{"formula": "Zn3V4(PO4)6", "sg": "No. 2", "xc": "r2SCAN+U", "rate of change of the band gap with pressure [meV/GPa]": 3.7, "calculated band-gap deformation potential dE_g/d ln V [eV]": -0.50, "calculated direct-gap volume deformation potential aV [eV]": -0.52, "volume dependence of the magnetic moment, ∂ln m/∂ln V": 0.12, "hydrostatic bulk modulus [GPa]": 136}
{"formula": "As2OS2", "sg": "P1", "xc": "r2SCAN+rVV10", "rate of change of the band gap with pressure [meV/GPa]": -120, "calculated band-gap deformation potential dE_g/d ln V [eV]": 2.13, "calculated direct-gap volume deformation potential aV [eV]": 1.97, "hydrostatic bulk modulus [GPa]": 17.8}
{"formula": "PrY3S6", "sg": "No. 11", "xc": "r2SCAN", "remark": "4f levels left out", "rate of change of the band gap with pressure [meV/GPa]": -35.8, "calculated band-gap deformation potential dE_g/d ln V [eV]": 2.70, "calculated direct-gap volume deformation potential aV [eV]": 2.70, "hydrostatic bulk modulus [GPa]": 75.4}
{"formula": "La2SeS2", "sg": "No. 36", "xc": "r2SCAN+rVV10", "rate of change of the band gap with pressure [meV/GPa]": -31.6, "calculated band-gap deformation potential dE_g/d ln V [eV]": 2.29, "calculated direct-gap volume deformation potential aV [eV]": 2.42, "hydrostatic bulk modulus [GPa]": 72.4}